Simulation summary

dimer-reconstructed Si(100)-(2×1) surface with each dimer atom capped by one Br, etch step (*Si)2(*SiBr)SiBr + HBr(g) → (*Si)2SiBr2 + *SiHBr (HBr breaking the Si-Si dimer bond), cell area 1.18 nm² / r2SCAN+rVV10 / length of the new Si-Br bond in the product 2.25 Å / length of the new Si-H bond in the product 1.52 Å
4H-SiC(0001) surface with each topmost Si atom capped by one OH, etch step (*C)3Si(OH) + HBr(g) → (*C)2SiBr(OH) + *CH (HBr breaking the Si-C back bond), in-plane cell area of 0.98 nm² / r2SCAN+rVV10 (remark: on the hexagonally stacked one of this polytype's two terraces) / length of the new Si-Br bond in the product 2.31 Å / length of the new C-H bond in the product 1.09 Å